crystal	system	functional	remark	isotropic hyperfine coupling constant A_iso of the 67Zn nucleus with the most spin density, charge state +1 [MHz]
a-HfO2/a-InGaZn4O7 interface with a nearby oxygen vacancy	1.0 Å into the amorphous HfO2 from interface 1, at a site bonded to 2 Hf + 1 Zn	hybrid DFT (HSE06)	one site in one model; a charge may be bound only by the small cell; this method missed its lab check	518.5
a-Al2O3/a-In3GaZn2O8 interface with a nearby oxygen vacancy	5.2 Å into the amorphous In3GaZn2O8 from interface 2, at a site bonded to 2 In + 2 Zn	hybrid DFT (HSE06)	one site in one model; this method missed its lab check	236.8